Simulation summary

compound  space group  system  functional  remark  result  experimental value
Co2PCl  R3m  -  rev-vdW-DF2  -  electronic density of states near the Fermi level (within about 0.2 eV) 0.490 states/eV per atom; ⟨vF⟩ 2.403 10⁵ m/s; spin polarization P close to the Fermi level -13.36 %; largest atomic spin magnetic moment 1.567 μ_B  -
ScAl3O6  Cm  -  PBEsol  doubtful  CBM effective mass 1.56 mₑ  -
IrNi3Si8  R-3m  +2.4% biaxial strain in the (0001) plane  GFN1-xTB (tight binding)  -  volume 15.7 A^3/atom  -
AgAl3  P4/mmm  -3% biaxial strain in the (001) plane  PET-OMAD-S (machine-learned potential)  without LO-TO splitting  top zone-centre optical mode 306 cm^-1  -
CdIn2Te4  Ama2  -  rSCAN  doubtful: it includes the strain energy of another functional's geometry  enthalpy of formation -0.48 eV per atom  -
ordered Mg0.5Cd0.5S  R-3m  -2.4% uniaxial strain along [11-20], other dimensions held  PBE  -  εs 22.4  -
ordered Sn0.75Si0.25C  P-43m  -  GW (G0W0 from PBE)  -  computed E_gap 2.23 eV  -
PtTe2  -  2D form, +2.25% uniaxial strain along a shortest lattice vector, other dimensions held  r2SCAN  doubtful  CBM effective mass 0.22 mₑ  -
spinel FeCr2O4  -  -2% uniaxial strain along [110]  PBEsol  -  magnetic moment 0.28 μ_B/atom  unstrained FeCr2O4 (spinel, Fd-3m): saturation moment per atom 0.12 μB
Li2FeO3  Cmc21  +1% biaxial strain in the (100) plane  PBEsol0  doubtful: the step to a band edge, which was taken from another method's bands, may not hold here  computed E_gap 2.94 eV  -
Pb3SnTi2O9  Cm  -  PBE0  -  computed direct band gap 4.639 eV  -
PbCdSe2  P3m1  -  TPSS  -  CBM effective mass 0.38 mₑ  -
layered perovskite K2NiF4  -  -  LAK  -  magnetic moment 0.00 μ_B/atom  -
ordered MnS0.5Te0.5  Pm  -  PBEsol  doubtful: the gap is so narrow that the bands may be inverted  CBM effective mass 5.04 mₑ  -
Sn4S5Se2Te  Cm  -  r2SCAN  -  volume 26.0 A^3/atom  -
RbPbBr3  Pm-3m  on the lattice of RbCdBr3  PBEsol  -  minimum optical phonon frequency ω_min at the Γ point (imaginary modes negative) -31.65 cm^-1  -
D019 Mg3Sn  -  -  PET-OMat-S (machine-learned potential)  -  minimum optical phonon frequency ω_min at the Γ point (imaginary modes negative) 74.90 cm^-1  -
ordered AuGaS0.5Se1.5  P3m1  -  PET-OMat-S (machine-learned potential)  doubtful: it includes the strain energy of another functional's geometry  enthalpy of formation -0.14 eV per atom  -
Ru3PtIrSi5  P4mm  -  r2SCAN  -  enthalpy of formation -0.45 eV per atom  -
ZrNbO4  P-4m2  -  MACE-MPA-0 (machine-learned potential)  -  minimum optical phonon frequency ω_min at the Γ point (imaginary modes negative) 39.54 cm^-1  -
Ta2PdSe6  -  2D form  PBEsol  -  lattice constant a 3.348 Å; cell parameter along the b axis 18.75 Å; average nearest-neighbor distance 2.518 Å; out-of-plane distance between the outermost atoms 3.908 Å; distance from palladium to the closest atom in its first coordination shell 2.448 Å; maximum first-shell bond length around palladium 2.450 Å  -
IrCo3Si4  R3  -3% biaxial strain in the (0001) plane, other dimensions held  GFN1-xTB (tight binding)  -  strain energy 31.22 meV atom⁻¹; mean in-plane stress σ∥ (positive = tensile) -14.69 GPa  -
Na2NiTiO4  P2/m  +1.5% biaxial strain in the (100) plane, other dimensions held  PBE  doubtful  CBM effective mass 1.91 mₑ  -
Cr7Ag6O14  R-3  -  PBE+U  -  largest atomic spin magnetic moment 2.970 μ_B  -